Calculations on orthorhombic TiCuO₃ in Pnma with PBEsol yield a density of states within about 0.4 eV of the Fermi level of 0.538 states/eV per atom, a spin polarisation near the Fermi level of -64.26 % and a largest spin moment on one atom of 0.572 μB.
Calculations on orthorhombic CoCu₂SiSe₄ in Pmn2₁ with MACE-MPA-0 (machine-learned potential) (remark: not the ground state) yield a formation energy of -0.24 eV/atom.
With BEEF-vdW, we obtain for CoNi4 in I4/m a density of states within about 0.2 eV of the Fermi level of 1.320 states/eV per atom, a spin polarisation near the Fermi level of -75.21 % and a largest spin moment on one atom of 1.717 μB.
Calculations on chalcopyrite CdSnP2 in I-42d (-1% biaxial strain in the (100) plane) with r²SCAN yield a calculated band gap of 0.81 eV. As measured, unstrained CdSnP2 (I-42d) has a band gap of 1.2 eV.
With PBEsol, we obtain for triclinic ordered Sr₂AsCl₀.₅Br₀.₅ in P1̄ a volume of 30.6 Å³/atom.
With vdW-DF2, we obtain for TiTcPdAl in F-43m a formation energy of -0.63 eV/atom.
With HSEsol, we obtain for Cu6Si2O7 in P2/c a calculated band gap of 1.54 eV.
Calculations on rhombohedral Sn₄Rh₃ in R3̄m with SevenNet-l3i5 (machine-learned potential) (remark: doubtful: the cell is unstable against strain in DFT) yield an elastic constant C11 of 121.8 GPa, an elastic constant C12 of 112.3 GPa, an elastic constant C13 of 75.56 GPa, an elastic constant C33 of 106.8 GPa and an elastic constant C44 of -1.73 GPa.